We ran PBEsol ΔSCF on HSE06 geometries on a Hf atom (bonded to 1 H at 1.80 Å and 5 O at 2.05 to 2.31 Å; bonded to the added H; 1.0 Å into the amorphous HfO2 from the interface) at interstitial H (charge -1; 0.5 Å into the amorphous SiO2 from the interface) in a stack of bilayer of a-HfO2 on top of a-SiO2 (remark: atoms' shifts narrowly missed their lab check; one small model of the interface; includes a wider rearrangement of the stack; the frozen core made Hf's shifts 21% too large in test molecules) and found that its core-level Hf 4f binding-energy shift (relative to the mean line inside the amorphous HfO2 without the defect) is -0.20 eV, its initial-state part of the Hf 4f shift (relative to the mean line inside the amorphous HfO2 without the defect) is -0.29 eV and its final-state (screening) part of the Hf 4f shift (relative to the mean line inside the amorphous HfO2 without the defect) is 0.09 eV.

When the C_O–C_O pair in baddeleyite-type HfO2 (charge 0, on the O site with 4 Hf at 2.14 to 2.25 Å and the O site with 3 Hf at 2.04 to 2.14 Å, atom: Hf with 5 O at 2.02 to 2.42 Å and 2 C at 2.14 to 2.18 Å, 2.1 Å from the defect) is calculated with PBEsol ΔSCF on r2SCAN geometries (remark: such values missed their lab check, which had only other elements; the frozen core may make Hf's shifts 10 to 20% too large), the core-level Hf 4f binding-energy shift (relative to the perfect crystal) is -1.20 eV.

When a Hf atom (bonded to 7 O at 1.94 to 2.31 Å; 3.8 Å from the defect's centre; 1.4 Å into the orthorhombic Hf0.5Zr0.5O2 from the interface) at interstitial H (charge +1; 1.4 Å into the amorphous SiO2 from the interface) in a stack of interface model of orthorhombic Hf0.5Zr0.5O2(100) on a-SiO2 is calculated with r2SCAN ΔSCF on HSE06 geometries (remark: atoms' shifts narrowly missed their lab check; one small model of the interface; the alloy is an ordered stand-in; the frozen core made Hf's shifts 21% too large in test molecules), the core-level Hf 4f binding-energy shift (relative to the same atom without the defect) is 0.19 eV.

We ran PBEsol ΔSCF on HSE06 geometries on a Hf atom (bonded to 6 O at 1.90 to 2.28 Å; 2.0 Å from the defect's centre; 0.4 Å into the amorphous HfO2 from the interface) at an O vacancy (charge +2; 0.5 Å into the amorphous Al2O3 from the interface) in a stack of amorphous HfO2 on amorphous Al2O3 (remark: atoms' shifts narrowly missed their lab check; one small model of the interface; includes a wider rearrangement of the stack; the frozen core made Hf's shifts 21% too large in test molecules) and found that its core-level Hf 4f binding-energy shift (relative to the same atom without the defect) is -0.01 eV, its initial-state part of the Hf 4f shift (relative to the same atom without the defect) is -0.06 eV and its final-state (screening) part of the Hf 4f shift (relative to the same atom without the defect) is 0.05 eV.